- Pt5 V1 (Cmmm), at the lattice parameters of TiPt5: HSEsol calculated energy gap 0.00 eV
- Ga3 Pd2 (P-3m1): PBEsol volume 16.1 A^3/atom
- Li3 Sb1 Te4 (I-42m): AM05 enthalpy of formation -0.46 eV per atom
- Zr3PtAl3Si2 (P-62m): PET-OMat-S (machine-learned potential) lowest optical phonon frequency at Γ (imaginary shown as negative) 99.19 cm-1
- beta-magnesium chloride (P-3m1): rev-vdW-DF2 (remark: doubtful: two programs disagree under rev-vdW-DF2) c-axis lattice thermal conductivity at 300 K 1.460 W/(m·K)
- K2 Sc1 Te4 Y1 (P2/m): PBEsol (remark: doubtful) conduction-band effective mass 0.55 m₀
- Mo2 Nb1 Se8 V1 (Pmm2): rVV10 (remark: without LO-TO splitting) highest-frequency Γ mode without LO–TO splitting 312 cm-1
- Ag3 K1 Se4 Zr1 (P-43m): PET-OMat-S (machine-learned potential) modulus of rigidity (Hill average) 4.41 GPa, Young's modulus (Voigt–Reuss–Hill average) 12.57 GPa, elastic constant C11 43.79 GPa, elastic constant C12 20.15 GPa, elastic constant C44 1.95 GPa, Poisson's ratio (Voigt–Reuss–Hill average) 0.425